Simulation summary

crystal & symmetry & functional & calculated bandgap energy [eV] & lab value \\
\hline
zirconium orthosilicate (ZrSiO₄) & I4₁/amd, No. 141 & hybrid DFT (HSE06) & 6.45 & band gap 6.5 eV (body-centred tetragonal, approximate experimental value) \\